DFT results

TbFe4P12 (terbium iron phosphide) (space group Im-3, No. 204) by r2SCAN => bare conduction-electron plasma energy E_p 1.58 eV, lowest plasmon excitation energy 21.68 eV, total solar absorptance of an opaque surface 57 %, visible light transmittance of a 10 nm film 24 %, mean imaginary part of the interband dielectric function from 800 to 2500 nm 4.6
Cs2BaU2O7 (space group I4/mmm) by r²SCAN+U shifted to the HSE06 gap => direct absorption onset at α = 1 μm⁻¹ 5.08 eV, calculated onset energy in excess of the band gap E_g 1.34 eV, direct absorption onset at α = 10 μm⁻¹ 5.35 eV, optical absorption coefficient for vertical transitions at a wavelength of 589 nm 0.00 per μm, photovoltaic efficiency limit of a 0.5 μm film from direct optical transitions 0.1 %
Cu4AgZn5 (space group P4/mmm) by r2SCAN => shortest Cu–Zn bond length 2.52 Å, shortest Ag–Zn bond length 2.75 Å
IrIn3F (space group Cmmm) by r²SCAN+rVV10 => shear modulus G 21.4 GPa, Young's modulus (Y) 58.1 GPa, Poisson's ratio 0.36, volumetric mass density 6.98 g/cm3, B 66.7 GPa, universal anisotropy index A^U 12
C2Sc3Te2Y (space group P3m1, No. 156) by r2SCAN => Re ε_r at 633 nm wavelength 11, ε″(633 nm) 11
Ge2S3SbSc6 (space group C2/m, No. 12) by r2SCAN => calculated E_g 0.00 eV
ZrMnSi2 (zirconium manganese silicide) (space group Pbam, No. 55) by r2SCAN => n(Zr 4d) per atom summed over filled states 3.3, occupied Zr 4d band center relative to the Fermi level -2.64 eV, n(Mn 3d) per atom summed over filled states 5.9, occupied Mn 3d band center relative to the Fermi level -2.39 eV, n(Si 3p) per atom summed over filled states 2.9, occupied Si 3p band center relative to the Fermi level -3.75 eV
Zr7In3N2 (zirconium indium nitride) (space group Cmmm, No. 65) by r2SCAN => dip position in the reflection spectrum 720 nm, reflectivity at the bottom of the spectral dip 49 %
C15H10N4 (space group P-1, No. 2) by r²SCAN+rVV10 shifted to the HSE06 gap => long-wavelength index of refraction 2.42, optical dielectric constant 5.84, birefringence Δn at long wavelengths 1.871, birefringence Δn at 589 nm 1.930, direct absorption onset at α = 1 μm⁻¹ 1.46 eV, calculated onset energy in excess of the band gap E_g 0.06 eV
ErRh3B2 (erbium rhodium boride) (space group P6/mmm, No. 191) by r2SCAN => ρ × λ (worst axis) 30.6 ×10⁻¹⁶ Ω m²
CdNa2S4Si (space group I-4, No. 82) by r2SCAN => average net Bader charge per Na atom 0.87 e, average net Bader charge per Cd atom 0.93 e, average net Bader charge per Si atom 2.71 e, average net Bader charge per S atom -1.34 e
V12AuSi3 (space group Pmmm) by r2SCAN => V 3d projected DOS at the Fermi level (states/eV per V atom) 1.30, Au 5d projected DOS at the Fermi level (states/eV per Au atom) 0.21, Si 3p projected DOS at the Fermi level (states/eV per Si atom) 0.20